Computed values

C at the Σ13 (431)[-111] symmetric tilt grain boundary in fcc Cu (most stable interstitial site, one solute atom per 0.98 nm²) was studied in DFT-r2SCAN (remark: this method missed its lab check), where its solute trapping energy relative to an interstitial site in bulk Cu, negative if trapped equals -0.85 eV.